Computed values

According to DFT-PBEsol, GdCoPbSi2 (space group Aem2) (pressure: 2.5 GPa) has a maximum first-shell Gd–neighbour separation r_max of 3.463 Å and a volumetric change of -2.418 %.